{"formula": "LuN", "sg": "Fm-3m", "xc": "HSE06 + spin-orbit coupling", "S (undoped, τ ∝ 1/DOS, 600 K) [μV/K]": -445, "S (undoped, τ ∝ 1/DOS, 900 K) [μV/K]": -341}
{"formula": "hexagonal Cu1 S7 Si1 Y3", "sg": "P63, no. 173", "xc": "r2SCAN + spin-orbit coupling", "S (undoped, τ ∝ 1/DOS, 900 K) [μV/K]": -1053}
{"formula": "rhombohedral Bi1 Sc1 Se3", "sg": "R3m, no. 160", "xc": "HSE06 + spin-orbit coupling", "S (undoped, τ ∝ 1/DOS, 900 K) [μV/K]": 17}
{"formula": "BiScS3", "sg": "P21/m", "xc": "HSE06 + spin-orbit coupling", "S (undoped, τ ∝ 1/DOS, 600 K) [μV/K]": 157}
{"formula": "tetragonal In1 La1 O1 Se2", "sg": "P4/nmm, no. 129", "xc": "HSE06 + spin-orbit coupling", "S (undoped, τ ∝ 1/DOS, 900 K) [μV/K]": -55}
{"formula": "hexagonal B1 Ba3 O3 P1", "sg": "P63/mmc, no. 194", "xc": "r2SCAN + spin-orbit coupling", "S (undoped, τ ∝ 1/DOS, 900 K) [μV/K]": 172}
{"formula": "sulvanite-type Cu3VTe4", "sg": "P-43m, no. 215", "xc": "HSE06 + spin-orbit coupling", "S (undoped, τ ∝ 1/DOS, 600 K) [μV/K]": 797, "S (undoped, τ ∝ 1/DOS, 900 K) [μV/K]": 547}
{"formula": "hexagonal Li3 Sn4 Zn2", "sg": "P63/mmc, no. 194", "xc": "HSE06 + spin-orbit coupling", "S (undoped, τ ∝ 1/DOS, 300 K) [μV/K]": -9}
{"formula": "rhombohedral Al4 As4 Se1 Zn1", "sg": "R3m, no. 160", "xc": "HSE06 + spin-orbit coupling", "S (undoped, τ ∝ 1/DOS, 900 K) [μV/K]": -548}
{"formula": "monoclinic S6 Sb3 Sc1", "sg": "P21/m, no. 11", "xc": "HSE06 + spin-orbit coupling", "S (undoped, τ ∝ 1/DOS, 600 K) [μV/K]": -534}
{"formula": "cubic As1 Br3 Ca3", "sg": "Pm-3m, no. 221", "xc": "r2SCAN + spin-orbit coupling", "S (undoped, τ ∝ 1/DOS, 900 K) [μV/K]": 104}
{"formula": "Sc2Rh5GeB2", "sg": "P4/mbm", "xc": "HSE06 + spin-orbit coupling", "S (undoped, τ ∝ 1/DOS, 300 K) [μV/K]": -4}
{"formula": "trigonal Ba3 Se1 Te2", "sg": "P-3m1, no. 164", "xc": "HSE06 + spin-orbit coupling", "S (undoped, τ ∝ 1/DOS, 900 K) [μV/K]": -448}
{"formula": "monoclinic Ba3 P3 Sn1", "sg": "P21/c, no. 14", "xc": "HSE06 + spin-orbit coupling", "S (undoped, τ ∝ 1/DOS, 600 K) [μV/K]": 625}
{"formula": "Sb3SeS3", "sg": "P-1", "xc": "HSE06 + spin-orbit coupling", "S (undoped, τ ∝ 1/DOS, 600 K) [μV/K]": -9}
{"formula": "hexagonal C3 Ca3 Se1", "sg": "P-6m2, no. 187", "xc": "HSE06 + spin-orbit coupling", "S (undoped, τ ∝ 1/DOS, 900 K) [μV/K]": 727}